Simulation summary

We ran rev-vdW-DF2 on the reaction Ni(cyclo[C(CHCH3)CHCHCHCH])(EtCp)* → Ni(EtCp)* + cyclo[C(CHCH3)CHCHCHCH]* on Ni/Si-terminated NiSi(111) (remark: this method puts whole depositions too far uphill) and found that its reaction energy (each species adsorbed separately) is -1.09 eV.

When an In atom (bonded to 5 O at 2.05 to 2.25 Å) in amorphous In-Ga-Zn-O (In:Ga:Zn = 2:2:1) (defect-free, quenched sample 1) is calculated with r²SCAN with semicore states (remark: such values missed their lab check, which had only other elements; a learned potential made the glass), the quadrupole coupling C_Q of ¹¹⁵In is -240 MHz.

We ran r²SCAN on an O atom (bonded to 2 In and 1 Ga; 3.06 Å from the defect) at an O vacancy (charge +2; the missing O was bonded to 1 In and 2 Ga; nearest metals Ga at 1.8 Å, In at 2.3 Å, Ga at 2.7 Å, Ga at 2.8 Å and In at 3.2 Å) in amorphous In-Ga mixed oxide with a molar In-to-Ga ratio of 1:1 (remark: such values missed their lab check; a learned potential made the glass; includes a lasting rearrangement of the glass) and found that its quadrupole coupling C_Q of ¹⁷O is 4.44 MHz and its field-gradient asymmetry η is 0.88.

We ran scalar-relativistic Hartree-Fock on a two-atom system of uncharged Ga and Cd in free space (lowest electronic state found, head-on collision, by centre-of-mass energy) (remark: not checked against measurements) and found that its distance of closest approach (at 1000 eV) is 0.630 Å and its distance of closest approach (at 3000 eV) is 0.4555 Å.

We ran scalar-relativistic LDA on a two-atom system of uncharged Cr and In in free space (lowest electronic state found, spin-unrestricted) (remark: unlike r2SCAN's) and found that its net number of unpaired spins (0.3 Å apart) is 1, its net number of unpaired spins (0.5 Å apart) is 1, its net number of unpaired spins (0.6 Å apart) is 1, its net number of unpaired spins (1 Å apart) is 1, its net number of unpaired spins (1.2 Å apart) is 3 and its net number of unpaired spins (1.6 Å apart) is 3.

We ran r²SCAN on migration of the Co interstitial in titanium disilicide (space group Fddd) (axes a < b < c) and found that its magnetic moment of Co (at the transition state) is 1.15 μB, its relaxation volume (at the transition state) is 17.3 Å³, its shortest Co-Si distance (at the transition state) is 2.12 Å and its shortest Co-Ti distance (at the transition state) is 2.35 Å.

When the gas-phase dissociation Al(SiH3)3 → Al(SiH3)2 + SiH3 is calculated with ωB97M-V//ωB97X-D3(BJ) (remark: not checked against measurements), the bond dissociation energy at 0 K is 2.90 eV.

We ran PBE0-D3(BJ)//ωB97X-D3(BJ) on the gas-phase oxidative addition Mo(CH2CHCH2)Cp(CO) + H2O → MoH(CH2CHCH2)Cp(OH)(CO) (remark: the same calculation in ωB97M-V missed its lab check on activation energies; part of the path wasn't followed, so the barrier may be higher) and found that its activation enthalpy at 298 K (from separated reactants, singlet path) is 18.9 kJ/mol.

We ran RPBE//r²SCAN+rVV10 on the etch step (*O)3Si(CH3) + HCl(g) → (*O)3SiCl + CH4(g) (HCl replacing CH3) on α-cristobalite SiO2(101) with 4.9 Si-CH3 per nm² (1.63 nm² cell) (remark: r2SCAN+rVV10 missed its lab check on barriers) and found that its activation barrier (from the adsorbed state) is 2.13 eV, its transition-state energy (relative to the separated reactants) is 2.16 eV, its reverse barrier (from the adsorbed products) is 3.16 eV and its overall barrier (largest rise from any state to a later one, desorption included) is 2.16 eV.

We ran r²SCAN+rVV10 on the reaction Cl* + H* → HCl(g) (recombinative desorption) at facing atoms of two dimer rows (Si-Cl and Si-H) on otherwise clean Si(001)-2×1 (2.36 nm² cell) (remark: this method missed its lab check on barriers; a spin crossing wasn't calculated; a state with two lone dangling bonds may have a lower, spin-polarized form) and found that its activation barrier is 2.35 eV, its reverse barrier (from the adsorbed products) is 0.01 eV and its overall barrier (largest rise from any state to a later one, desorption included) is 2.75 eV.

We ran HSE on a normal As-As bond close to the interface between Al2O3 and the As-terminated In0.5Ga0.5As(001) surface (1.2 Å into the In0.5Ga0.5As from interface 1, the upper As-terminated (001) face of In0.5Ga0.5As against Al2O3, total charge 0, reaction: among the atoms of As-As + H2, a step that breaks As-As and H-H and forms As-H and As-H) (remark: one path at one site in one model; a more direct path may be much lower; not checked against measurements) and found that its forward barrier is 1.02 eV and its reverse barrier is 0.71 eV.

We ran TASK on r²SCAN geometries on F-43m SiGe containing 3.7×10²⁰ cm⁻³ of Ga_Si defects (1.56% of Si sites) (ordered alloy, periodic array of neutral dopants, at the undoped r2SCAN lattice, no spin-orbit coupling) (remark: not checked against measurements) and found that its band velocity relative to the undoped band's (corrected for the array's band folding, at the Fermi surface) is 0.98, its spectral weight kept by the unfolded band (at the Fermi surface) is 94 %, its share of the band on Ga (at the Fermi surface) is 2.6 % and its share of the band on the replaced atom before doping (at the Fermi surface) is 0.6 %.